Simulation summary

Ni at the Σ19 (116)[1-10] symmetric tilt grain boundary in bcc Mo (substituting for Mo, 1.63 solute atoms per nm²) was studied in r2SCAN + Landauer transport (remark: this method missed its lab check on pure metals' clean boundaries; may not be converged), where its additional specific resistance due to the solute equals -0.086 fΩ m², its AR equals 0.765 fΩ m², its R̄ equals 48.6 % and its area-normalized Landauer conductance equals 0.6348 ×10¹⁵ S/m².